{"formula": "La₄Ag₂InGa", "sg": "R3̄m", "xc": "BEEF-vdW", "V/N [A^3/atom]": 29}
{"formula": "Pb₆SSeTe₄", "sg": "Cm", "case": "-2% equibiaxial strain in (100)", "xc": "MACE-MPA-0 (machine-learned potential)", "V/N [A^3/atom]": 32}
{"formula": "NbCo₃NiAg", "sg": "Cm", "case": "42% unlike-species pairs, Cm ordering", "xc": "PBEsol", "V/N [A^3/atom]": 12}
{"formula": "PdAu₃Ga₆", "sg": "P3m1", "xc": "r2SCAN", "V/N [A^3/atom]": 18}